magnesium copper arsenide (MgCuAs) in P3m1, (11-20)-oriented surface, 6.2 Å film by DFT (PBEsol) => electron affinity 4.30 eV
magnesium lead sulfide (MgPbS2) in R-3m, (11-20)-oriented surface, 3.9 Å film by DFT (PBEsol) => electron affinity 2.73 eV
K2TeBr4I2(001) slab in C2/m, 6.4 Å film by GAM => electron affinity 3.78 eV
Cd2ZnS2Te(11-20) slab in P3m1, 8.3 Å film by r²SCAN+D3(BJ) => electron affinity 3.89 eV
Mg3SSe2(010) slab in Cc, 6.2 Å film by TASK => electron affinity 1.64 eV
ZnMoF6 in C2/m, sheet, 1 layer by HSE06+SOC => electron affinity 5.50 eV
BaTiV2O8 in P-3m1, (10-10) surface, 4.8 Å film by DFT (PBEsol) => electron affinity 3.94 eV
yttrium palladium arsenide (YPdAs) in P63mc, (11-20)-oriented surface, 8.6 Å film by DFT (PBEsol) => electron affinity 3.72 eV
sodium silver carbide (NaAgC2) in P4/mmm, (110)-oriented surface, 7.9 Å film by DFT (PBEsol) => electron affinity 3.77 eV
scandium silver tin sulfide (ScAgSnS3) in Cmcm, (010)-oriented surface, 6.8 Å film by HSE06 hybrid DFT => electron affinity 3.24 eV
lanthanum bismuth oxide (LaBiO4), film, in (001) orientation,, about 10 Å thick (on the ordered crystal's own axes), with Se for the outermost O by r2SCAN meta-GGA => electron affinity 5.40 eV
Cu2SiO3(110) slab in Cmc21, 4.7 Å film by HSE06 hybrid DFT => electron affinity 3.99 eV
Li4SeO5(001) slab in C2/c, 11.6 Å film by r2SCAN meta-GGA => electron affinity 2.27 eV
Bi2Sb4S4Te5 in Cm, two-dimensional (2D) nanosheet, 2 layers by HSE12+SOC => electron affinity 4.92 eV
calcium magnesium sulfide (Ca2MgS3) in Immm, (010)-oriented surface, 13.8 Å film by DFT-LDA => electron affinity 2.66 eV
RbH2OF in Pnma, (010) surface, 8.3 Å film by HISS => electron affinity 0.73 eV
W2SnS5Te in Cm, sheet, 2 layers by HSE06 hybrid DFT (remark: doubtful) => electron affinity 5.38 eV
manganese cobalt oxide (MnCoO4) in Imma, (110)-oriented surface, 4.0 Å film by r²SCAN+rVV10 (remark: doubtful: the run may have ended in a false, metastable or unconverged electronic or spin state) => electron affinity 6.16 eV
monoclinic NaSbS2(001) slab, 5.7 Å film by DFT (PBEsol) => electron affinity 4.14 eV
Rb-Mg-Bi compound RbMgBi in P4/nmm, (100)-oriented surface, 9.9 Å film by r2SCAN meta-GGA => electron affinity 2.48 eV
NaIBr3(001) slab in P-1, 16.1 Å film by WC => electron affinity 4.93 eV
K2HF(10-10) slab in R-3m, 6.7 Å film by DFT (PBEsol) => electron affinity 1.41 eV
K2OsO2Cl4(101) slab in I4/mmm, 5.4 Å film by r2SCAN meta-GGA => electron affinity 4.38 eV
Cs5H4Br in C2/m, (110) surface, 13.0 Å film by r²SCAN+D3(BJ) => electron affinity 0.41 eV
cesium lead chloride (CsPb2Cl5) in Immm, (100)-oriented surface, 8.7 Å film by HLE16 => electron affinity 3.56 eV
SiBiTe3, two-dimensional (2D) nanosheet by DFT (PBEsol) => electron affinity 3.91 eV
NbS2H, Te substituting for S in a sheet, 1 in 18 by HSEsol (remark: doubtful) => electron affinity 4.10 eV
zirconium titanium tin selenide (ZrTi2Sn2Se10) in C2/m, two-dimensional (2D) nanosheet, 2 layers by DFT-LDA => electron affinity 5.66 eV
hafnium tin selenide (HfSn2Se6) in P-31m, two-dimensional (2D) nanosheet, 2 layers by DFT (PBEsol) => electron affinity 5.77 eV
Hf2N2Se(100) slab in Immm, 7.1 Å film by DFT (PBEsol) => electron affinity 2.65 eV
Al2SbBi, (110) film, about 9 Å thick by HISS => electron affinity 3.90 eV
silver palladium tin fluoride (Ag2PdSnF8) in P-1, (110)-oriented surface, 7.5 Å film by HSEsol => electron affinity 4.97 eV